## free-standing wz-GaN(10-10) (bulk space group P6_3mc, thickness of 6 cation layers), 2×1 cell, bare, 1 Al_Ga per 33 Å² cell, dopants in the outermost cation layer
LDA on r²SCAN+rVV10 geometries results
remark: the same calculation in r2SCAN+rVV10 missed its lab check
energy of segregation from the centre of the film (negative if exothermic): -0.096 eV per Al

## zinc blende GaSb, tantalum incorporated on the gallium sublattice, neutral defect with 2 unpaired electrons, concentration 1 × 10²⁰ cm⁻³
PBEsol (partly with r²SCAN force constants) + T-matrix and Boltzmann transport results
remark: the same calculation in r2SCAN missed its lab check; leaves out scattering by the defect's spin or reorientation; the host's gap nearly or wholly closes in this functional; sensitive to a small gap between the defect's levels
mean phonon-defect scattering rate τ⁻¹ at a frequency of 0.5 THz: 0.25 ns⁻¹
mean phonon-defect scattering rate τ⁻¹ at a frequency of 1 THz: 11 ns⁻¹
mean phonon-defect scattering rate τ⁻¹ at a frequency of 1.5 THz: 84 ns⁻¹
mean phonon-defect scattering rate τ⁻¹ at a frequency of 2 THz: 51 ns⁻¹
mean phonon-defect scattering rate τ⁻¹ at a frequency of 3 THz: 9.2 ns⁻¹

## non-crystalline In–Ga–Zn oxide with [In]:[Ga]:[Zn] = 1:4:1, O atom (bonded to 2 In and 1 Ga; 3.44 Å from the defect) at interstitial H (charge +1; as a hydroxyl; nearest metals Ga at 2.3 Å, In at 2.5 Å, In at 2.5 Å, Ga at 2.6 Å and Ga at 2.8 Å)
DFT (r2SCAN) results
remark: not checked against measurements; a learned potential made the glass; without the cell's charged background, about 0.2 eV higher per unit of positive charge; with the core hole its sign may differ
initial-state O 1s core-level binding energy shift relative to the O average in the defect-free film: -0.05 eV
initial-state O 1s core-level binding energy shift relative to the same atom in the defect-free structure: 0.04 eV

## second transition state in the aqueous cleavage of the Si-Si bond of SiH3-SiH3 (a cluster model of silicon) by HF, 6 further explicit waters, etchant at 1 mol/L, associative path; at this point: Si-Si breaks and 2 H transfers
B3LYP-D4/C-PCM results
distance between the central Si and the leaving Si: 3.389 Å
modulus of the imaginary frequency ω_i: 620 cm^-1